With DFT-PBEsol, we obtain for francium hafnium telluride (Fr4HfTe4) [I-42m, no. 121] a volume of 51 Å³ per atom.